freestanding HfO2 membrane with (110) faces and 10 cation layers, derived from the monoclinic P21/c polymorph, bare; r2SCAN on r2SCAN+rVV10 geometries (remark: not checked against measurements); surface energy (mean of both faces) 1.67 J/m²; energy relative to the bulk monoclinic (P21/c) phase 393.7 meV per cation; magnitude of the difference between its faces' vacuum levels 0.00 eV
substrate-free ZrO2 film with a thickness of 2 cation layers, cut parallel to the (001) plane of the polar Pca21 crystal, polar axis c, with 2 H2O taken up on each face and 1 × (H⁺ taken off on the positive face and H⁺ added on the negative face) per 27 Å² cell; HSE06 on r2SCAN+rVV10 geometries (remark: not checked against measurements); surface energy (mean of both faces, relative to the crystal and free H2O at 0 K) -0.10 J/m²; energy relative to the bulk monoclinic (P21/c) phase and free H2O at 0 K -16.4 meV per cation; energy of the crystal that it was cut from relative to the bulk monoclinic (P21/c) phase 62.7 meV per cation